Computed values

formula & symmetry & functional & remark & energy of mixing from AgAlSe2 and AgGaSe2 in the P-4m2 structure [meV/atom] \\
\hline
Ag3Al2GaSe6 & C2 & DFT-HSE06 & doubtful: it includes the strain energy of another functional's geometry & 0.570 \\